Calculated properties

SevenNet-l3i5 (machine-learned potential) gives TaNb3Co2Ni2 (I4mm) (1 + 1 superlattice) a volume per atom of 14.2 Å^3/atom.
HSE06 hybrid DFT gives hexagonal TiAlB4 (P6/mmm) (1/1 superlattice) (remark: doubtful: it includes the strain energy of another functional's geometry) a formation energy per atom of -0.53 eV per atom.